According to r²SCAN, CsKCaH4 in I4mm has a theoretical smallest direct gap of 3.583 eV. At the LDA level, the strontium bismuth sulfide SrBi2S4 in R-3m shows a theoretical smallest direct gap of 0.773 eV. At the DD-r2SCANH level, In4Se3S in R3m (+1% biaxial strain in the (0001) plane) shows a theoretical smallest direct gap of 1.365 eV. According to LDA, the potassium lithium platinum oxide K2Li2PtO4 in C2/m has a theoretical smallest direct gap of 1.383 eV. According to PBEsol, the aluminum gallium oxide Al3GaO4 in P1 (+2.4% uniaxial strain along [001]) has a theoretical smallest direct gap of 2.353 eV. According to HSE06, Mg2SSe in R-3m (at 2.5 GPa) has a theoretical smallest direct gap of 3.807 eV. At the AK13 level, the sodium beryllium phosphide NaBeP in P63/mmc shows a theoretical smallest direct gap of 3.218 eV. At the MS1 level, BiSb3O8 in C2 shows a theoretical smallest direct gap of 2.819 eV. According to evGW0@r2SCAN, the gold aluminum selenide AuAlSe2 in I-42d has a theoretical smallest direct gap of 1.199 eV. According to sX-LDA, the potassium mercury indium selenide KHg2InSe4 in I222 has a theoretical smallest direct gap of 1.713 eV. According to r²SCAN, CsBaCO3F in P-6m2 (remark: doubtful: two programs disagree under PBEsol) has a theoretical smallest direct gap of 4.775 eV. At the HSE06 level, the lutetium lanthanum nitride LuLaN2 in R-3m shows a theoretical smallest direct gap of 1.067 eV.